Simulation summary

Q: What does HSE06 give for a (10-10) slab of scandium copper germanide (ScCuGe) (No. 189) (film 22.3 angstroms in thickness)?
A: The work function is 3.04 eV.

Q: What does EV93 give for the (100) surface of CaYZn4 (Immm) (6.6 Å film)?
A: The work function is 2.89 eV.

Q: What does r2SCAN give for a (100) slab of lanthanum ruthenium iridium phosphide (LaRuIrP2) (No. 129) (film 8.4 angstroms in thickness)?
A: The work function is 3.82 eV.

Task: estimate the r2SCAN result for a (11-20) slab of strontium palladium antimonide (SrPdSb) (No. 187) (film 6.8 angstroms in thickness).
Answer: work function 3.84 eV

Task: estimate the HSE06 result for a (110) slab of hafnium niobium nitride (HfNbN2) (No. 57) (film 8.0 angstroms in thickness).
Answer: work function 3.50 eV

Q: What does HSE06 give for a (101) slab of LaRhPF (No. 129) (film 10.7 angstroms in thickness)?
A: The work function is 3.83 eV.

Q: What does PBEsol give for a (010) slab of intermetallic Ba2AgIn2 (No. 12) (film 5.2 angstroms in thickness)?
A: The work function is 2.47 eV.

Q: What does mBEEF give for a (100) slab of intermetallic TaRh2Al (No. 139) (film 6.1 angstroms in thickness)?
A: The work function is 4.70 eV.

Task: estimate the SOGGA result for the (11-20) surface of CoCuSn4 (R-3m) (4.4 Å film).
Answer: work function 4.29 eV

Task: estimate the HISS result for a (100) slab of intermetallic Rh3In (No. 139) (film 3.9 angstroms in thickness).
Answer: work function 4.70 eV

Q: What does r2SCAN give for the (100) surface of Be4B (P4/nmm) (6.7 Å film)?
A: The work function is 4.70 eV.

Task: estimate the r2SCAN result for a (110) slab of intermetallic NbRuCu (No. 107) (film 4.6 angstroms in thickness).
Answer: work function 4.67 eV

Q: What does r2SCAN give for the (11-20) surface of InSnSb (P3m1) (4.3 Å film)?
A: The work function is 4.26 eV.

Task: estimate the HSE12s result for a (100) slab of lutetium iron silicide (LuFe2Si2) (No. 139) (film 3.9 angstroms in thickness) (remark: doubtful).
Answer: work function 4.45 eV

Task: estimate the r²SCAN+rVV10 result for a (001) slab of Y4Ge2N (No. 139) (film 7.5 angstroms in thickness).
Answer: work function 2.72 eV

Q: What does HSE06 give for a (100) slab of lanthanum gold nitride (LaAuN) (No. 129) (film 9.1 angstroms in thickness)?
A: The work function is 2.92 eV.

Q: What does HSE12 give for a (010) slab of intermetallic La2AgCu (No. 31) (film 7.5 angstroms in thickness)?
A: The work function is 2.35 eV.

Q: What does HSE06 give for a (001) slab of intermetallic HfTa5Mo6 (No. 71) (film 6.8 angstroms in thickness)?
A: The work function is 4.84 eV.

Q: What does PBEsol give for a (100) slab of vanadium silver oxide (V2AgO6) (No. 2) (film 13.8 angstroms in thickness)?
A: The work function is 6.62 eV.

Task: estimate the r2SCAN result for a (100) slab of intermetallic NiAu5 (No. 12) (film 8.7 angstroms in thickness).
Answer: work function 5.00 eV

Q: What does r2SCAN give for a (010) slab of intermetallic Ag5In2Sn2 (No. 2) (film 5.1 angstroms in thickness)?
A: The work function is 4.10 eV.

Task: estimate the PBEsol result for the (110) surface of RuIr2Co (P4/mmm) (5.7 Å film).
Answer: work function 5.28 eV

Task: estimate the TM result for the (100) surface of MgMo2Si2 (P4/mbm) (13.2 Å film).
Answer: work function 4.33 eV

Q: What does PBEsol give for the (100) surface of TaRu2Ge (I4/mmm) (4.1 Å film)?
A: The work function is 4.38 eV.